Simulation summary

- Ti5Se4 (I4/m), (101) slab, 6.5 Å thick film: DFT (LDA) WF 3.47 eV
- rhombohedral potassium niobium oxide (R3m), substitutional Ni on the Nb site, x_Ni = 25%: DFT-r2SCAN (remark: doubtful) net spin magnetization integrated over the cell 1 Bohr magnetons
- Ga2Ce (P6/mmm): DFT-HSE06 calculated energy gap 0.00 eV; vs experiment: band gap = 0 eV (AlB2 type, a metal, no gap)
- SnGaIr2Ba (P4/nmm), neutral Sn-on-Ir antisite defect (4-fold site), 30-atom supercell: BEEF-vdW D(E) averaged from about 0.4 eV below to about 0.4 eV above EF 0.552 states/eV per atom